Simulation summary

Task: estimate the PBE0-D3(BJ)//ωB97X-D3(BJ) result for the gas-phase ion-pair formation e⁻ + W(CO)4(PMe3) → W(CO)4⁻ + PMe3⁺ + e⁻ (remark: not checked against measurements).
Answer: thermochemical reaction threshold ΔE(0 K) 7.84 eV

Q: What does ωB97M-V//ωB97X-D3(BJ) give for the gas-phase dissociative electron attachment e⁻ + VHEt3 → VEt3 + H⁻ (remark: not checked against measurements)?
A: The thermochemical reaction threshold ΔE(0 K) is 1.35 eV.